Q: What does B2GP-PLYP-D3(BJ)//ωB97X-D3(BJ) give for the gas-phase dissociative ionization e⁻ + InMe(OSiH3) → InMe + SiH3O⁺ (rearranged) + 2 e⁻ (remark: not checked against measurements)?
A: The thermochemical reaction threshold ΔE(0 K) is 8.92 eV.